r2SCAN meta-GGA gives an O vacancy near the monoclinic-HfO2(001)/amorphous-SiO2 interface (1.5 Å from interface 1, on the monoclinic HfO2 side) (remark: one site in one model; a lower state of another sort isn't counted; the same calculation in HSE06 missed its lab check) a (+2/+1) charge transition level above the VBM of monoclinic HfO2 of 2.59 eV. r2SCAN+rVV10 gives a 5-atom Mg cluster on Ru(0001), with a full layer of H in fcc hollows (unreacted with the surface) (remark: this method missed its lab check) an energy difference between heaped or upright and flat-lying structures (former minus latter) of 0.69 eV. harmonic transition-state theory on optB88-vdW//rev-vdW-DF2 gives the elementary step SiH2I2* → SiH2I* + I* over Ni/Si-terminated NiSi(111) with 7.8 Ni adatoms per nm² (periodic surface cell of 1.16 square nanometres) (remark: the same calculation in rev-vdW-DF2 missed its lab check on clean surfaces' barriers; the path may rise further; only an estimate, as no saddle converged; further bonds break past the saddle) a log10 of the reaction probability per gas-surface collision at 300 °C of 0.0. r2SCAN+rVV10 gives the reaction 1/2 F2(g) → F(surface) on clean ZrN(100) surface after uptake of 9.5 F atoms/nm² (in-plane supercell area: 0.84 nm2) (remark: not checked against measurements; a rebuilt layer, which a real surface needn't reach; its electronic state is in doubt) a coverage-averaged reaction energy, 0 → this coverage of -4.95 eV and a mean differential reaction energy over the coverage step from 7.2 per nm² to this coverage of -4.82 eV. DFT (PBEsol) gives the band of the rock of NH2 bonded to Si (the lower in wavenumber of 2 such; one mode per cell) at the reacting site after the step N-H* + HfCl4 → N-HfCl3* + HCl on amorphous Si3N4 with 4.3 NH2 and 4.3 NH per nm² (1.2 nm² cell) (remark: not checked against measurements; one small patch, and a learned potential made the glass; the product may have lower forms) an IR intensity per cell with the field normal to the surface of 4.8 km/mol. DD-RSH-CAM predicts that a substitutional N impurity at the O site (N_O) in cubic Dy2O3 (Ia-3, #206) (remark: an unsure finite-size correction; the carriers may be the host's own; a charge may not be stable; the host's gap may be too wide; this method missed its lab check; 4f levels left out) has a (5+/4+) level relative to the valence band maximum of 0.55 eV and a (5+/4+) level's depth below the conduction band minimum of 6.17 eV. BEEF-vdW + harmonic transition-state theory on rescaled rev-vdW-DF2 geometries and vibrations gives inward H diffusion at the tetragonal MoSi2(110) surface with Mo/Si termination (H at 1.9 at./nm², from its strongest binding site up to 2.15 Å under the surface to its strongest 2.15 to 4.3 Å under it, uncorrected for tunneling) (remark: not checked against measurements) a log₁₀[k(200 °C)/s⁻¹] of 6.6, a log₁₀[k(300 °C)/s⁻¹] of 7.8 and a log₁₀[k(400 °C)/s⁻¹] of 8.6. r2SCAN+rVV10 gives the band of the Si-O stretch of O bonded to Hf and Si (mixed with the Hf-O stretch of O bonded to Hf and Si; one mode per cell) at the reacting site before the step O-HfCl3* + glycol → O-HfCl2(OCH2CH2OH)* + HCl (earlier: HfCl4 binds at O-H and loses Cl as HCl) on α-cristobalite SiO2(101) with a single-silanol density of 4.9 nm⁻² (slab model with a cell area of 1.6 nm²) (remark: such values missed their lab check in r2SCAN+rVV10) a harmonic normal-mode frequency of 1031 cm⁻¹ and a ν̃_harm with H replaced by ²H of 1033 cm⁻¹. PBEsol ΔSCF on r2SCAN+rVV10 geometries gives a C atom (bonded to O and 2 C; one of 2 alike) of intact adsorbed acetylacetone (enol) on amorphous Al2O3 with 7.2 F per nm² (coverage 0.90 per nm²) (remark: not checked against measurements; one small patch, and a learned potential made the glass; the surface is metastable, as it has a lower form; less sure, as electrons probably drifted into a level that the hole pulls down) a ΔBE of C 1s with respect to C bonded to O and 2 C in isolated acetylacetone (C-O 1.25 Å, C-C 1.43 to 1.50 Å) of 0.96 eV. HSE06 hybrid DFT predicts that W on Hf's site next to Y on Zr's site in HfZrO4 (Pc) (polar orthorhombic phase, Hf and Zr in alternate (001) planes, charge -1, spin 1, about C1 symmetry, nucleus: Y with 8 O at 2.18 to 3.06 Å, part of the defect, 3.74 Å from the atom with the most spin) (remark: hardly checked against measurements for such a metal; the isotropic part lacks core polarization) has a ⁸⁹Y isotropic hyperfine coupling constant of -0.20 MHz and a ⁸⁹Y uniaxial hyperfine constant (A∥ − a_iso)/2 of -0.10 MHz. rev-vdW-DF2 gives the reaction W(C6H6)2(g) + 3 N2H4(g) → W(s) + C6H6(g) + 6 HCN(g) + 6 H2(g) (remark: this method missed its lab check, putting depositions too far uphill) a ΔE_elec of reaction of 4.72 eV, a reaction free energy ΔG(T = 200 °C, p_i = 1 bar for each gas) of -3.20 eV, a reaction free energy ΔG(T = 300 °C, p_i = 1 bar for each gas) of -4.50 eV and a reaction free energy ΔG(T = 400 °C, p_i = 1 bar for each gas) of -5.81 eV. DFT (PBEsol) predicts that Pca2₁ ZrO2 with Al on 6.25% and Ta on 6.25% of the cation sites (Zr28Al2Ta2O64 SQS (one configuration), (001) film strained biaxially by 0%, collective polarization reversal, anions crossing the cation planes, Pbcm-mediated) (remark: the same calculation in r2SCAN+rVV10 missed its lab check; real films switch at far lower fields) has an E_c (intrinsic, max. path slope, forward) of 14.4 MV/cm and an intrinsic E_c from the steepest slope of the path (backward) of 14.9 MV/cm. r2SCAN meta-GGA predicts that the Se vacancy in zincblende ZnSe (charge state +2) (remark: a lower structure may have been missed; this charge state may not be the stable one) has a distance of the 4 nearest-neighbour Zn atoms from the vacant lattice site of 3.07 angstrom. optB88-vdW//rev-vdW-DF2 gives AlH3(N(CH3)3)* → AlH3* + N(CH3)3* on the Al-terminated NiAl(100) surface (remark: this method puts whole depositions too far uphill) a reaction energy for separately adsorbed reactants and products of 0.12 eV. HSE06 on r2SCAN geometries predicts that an O atom (bonded to 4 Zn; 2.81 Å from the defect) at an O vacancy (charge +2; the missing O was bonded to 2 Ga and 2 Zn; nearest metals Zn at 2.1 Å, Ga at 2.2 Å, Ga at 2.5 Å, Zn at 2.6 Å and Zn at 3.1 Å) in amorphous gallium zinc oxide with an atomic Ga:Zn ratio of 1:2 (remark: such values missed their lab check; a learned potential made the glass; includes a lasting rearrangement of the glass; the sign means little, as η is near 1) has a C_Q(¹⁷O) of -0.84 MHz. RPBE gives a substitutional N impurity at the Se site (N_Se) in 2H-WSe2 (2H phase, experimental lattice constants, charge state 0, C_3v symmetry) a mean separation of the defect's nitrogen atom from 3 neighbouring tungsten atoms of 2.018 angstrom. r2SCAN meta-GGA gives the Al2O3/4H-SiC(0001) interface with one nearby Si atom replaced by C (1.0 Å into the 4H-SiC from interface 1, the Si face, (0001), of 4H-SiC against Al2O3, at a site bonded to 3 C + 1 O, Fermi level at the VBM of 4H-SiC, against graphite and Si) (remark: one site in one model; includes a wider rearrangement of the stack; not checked against measurements) a ΔE_f, charge state +2 of 5.30 eV, a ΔE_f, charge state 0 of 4.26 eV and a ΔE_f, charge state -1 of 7.26 eV. PW6B95-D3(BJ)//ωB97X-D3(BJ) predicts that the gas-phase protolysis Sc(Me-amd)Cp2 + CH3OH → Sc(Me-amd)(CH3O)Cp + CpH (Me-amd: N,N'-dimethylacetamidinate) (remark: the same calculation in ωB97M-V missed its lab check on activation energies) has a 298 K activation enthalpy for the singlet channel measured from the separated-reactant asymptote of 50.0 kJ mol⁻¹. HISS predicts that a substitutional C impurity at the O site (C_O) in cubic MgO (Fm-3m, #225) (overall spin moment 0 μB when the defect charge is +6, 1 μB when it is +5) (remark: it has rearranged away from the named sites; one charge is never the lowest (negative U); an unsure charge correction; this method missed its lab check) has a (6+/5+) level relative to the valence band maximum of 0.61 eV and a (6+/5+) level's depth below the conduction band minimum of 7.20 eV. DFT (PBEsol) predicts that polar orthorhombic (Pca21) ZrO2 with La on 6.25% of the cation sites and compensating vacancies on 1.56% of the O sites (clamped to the polar phase's (111) plane at +1% biaxial strain, in its own lowest orientation, one quasi-random Zr30La2O63 cell) (remark: not checked against measurements) has a smallest pseudocubic lattice constant of 5.097 angstrom, an intermediate axis length of the pseudocubic unit cell of 5.135 angstrom and a longest edge of the pseudocubic cell of 5.303 angstrom. r2SCAN+rVV10 gives barium and tungsten co-doped HfO2, antipolar orthorhombic phase (Pbca), at 6.25% and 6.25% of cation sites, respectively (stress-free, Hf28Ba2W2O64 SQS supercell, one configuration) an effective coordination number of O of 3.2 and a mean interatomic distance from O to its bonded neighbors of 2.119 angstrom. dielectric-dependent r2SCAN hybrid on r2SCAN geometries gives B interstitial at a threading edge dislocation in hexagonal SiC (P6_3mc, #186) (4H form, slip vector 1/3⟨11-20⟩ on (1-100), line sense along [0001], best core structure found by energy, defect repeat distance along the line 10.1 Å) (remark: the same calculation in r2SCAN missed its lab check in Si; may not be converged with the cell's size; a better reconstructed core would probably bind less) an E_b to the dislocation (E_b > 0 attractive), E_F at midgap, q_core = 0, q_bulk = +1 of 9.09 eV. r2SCAN molecular dynamics gives one impact of a neutral 35 eV Ar atom on pristine TiN(100) (incident along the normal, aimed at a point 0.1 Å from the highest Ti atom, on a line that passes 0.10 Å from Ti 0.2 Å below the top and 0.10 Å from N 2.2 Å below the top, slab at 0 K) (remark: not checked against measurements; one trajectory, not a mean) a reflected Ar kinetic energy of 3.54 eV, a final-to-initial energy ratio of scattered Ar of 10.1 %, an outgoing angle of the reflected argon atom with respect to the surface normal of 8 ° and a total scattering angle of reflected Ar with respect to the incident beam direction of 172 °. r2SCAN+rVV10 gives an F atom (bonded to Si) of intact adsorbed SiF4 on clean m-HfO2(001) (adsorption density 0.95 nm⁻²) (remark: the surface is metastable, as it has a lower form; at best metastable, as a reacted form is lower; a bond of the surface opens) a r(F-Si) of 1.56 angstrom and a perpendicular height above the outermost heavy atom of the adsorbate-free substrate of 2.6 angstrom.